{"compound": "monoclinic Bi1 O6 Sr2 Zr1", "space_group": "P2_1/c, #14", "method": "DFT (LDA)", "density of states within about 0.4 eV of the Fermi level [states/eV per atom]": 0.209}
{"compound": "Sr4CoNi3Ga8", "space_group": "Cm", "method": "DFT-PBEsol", "density of states within about 0.4 eV of the Fermi level [states/eV per atom]": 0.561}